Crystal	Symmetry	Case	Functional	Remark	Result
Cu3PSe4	Pmn21	interstitial Ge	r2SCAN, against HSE06's band edges	-	EA − EV 0.99 eV
orthorhombic CaHfO3	#62	O vacancy (VO)	r2SCAN, against HSE06's band edges	-	donor energy level below the bottom of the conduction band 1.62 eV; ionisation energy of the defect's deepest level with respect to the closer band edge 2.59 eV
orthorhombic Mg2HgSe3	#36	-	DD-RSH-CAM with spin-orbit coupling	-	calculated DD-RSH-CAM direct–fundamental gap difference Eg,dir − Eg 0.00 eV
Sn2Sb2Te5	P-3m1	-	LDA	-	net magnetic moment μ 0.00 μ_B/atom
HoNi2Al5	Immm	-	r2SCAN	-	ΔHf -0.60 eV atom⁻¹
rhombohedral TaBSe	#166	-	r2SCAN+D4	-	interlayer slip barrier per unit area 2.10 meV/Å^2; interlayer sliding barrier (at the harder gap if there are two) 2.10 meV/Å^2
orthorhombic CaPd5P2(100) slab	#71	-	r2SCAN	-	WF 4.36 eV
tetragonal Ag2InGaTe4	#82	-	r2SCAN+rVV10	-	net magnetic moment μ 0.00 μ_B/atom
rhombohedral Sr3Ga2O6	#146	-	HSEsol	-	ΔHf -2.55 eV atom⁻¹
monoclinic SrCa15Bi32O64	#12	-	HSE06	-	calculated band gap including spin-orbit coupling 2.80 eV
Cu8In7SbSe8S8	C2	(021) surface	r2SCAN	may be polar	surface energy per unit area 0.45 J/m²
orthorhombic YAlSi(130) slab	#63	-	r2SCAN	-	WF 3.92 eV